First-principles data

* powellite (CaMoO$_4$), arsenic-on-oxygen substitution (As$_{O}$), 1 in 16: PBEsol total spin moment per cell 1 μ_B, largest atomic spin magnetic moment 0.289 μ_B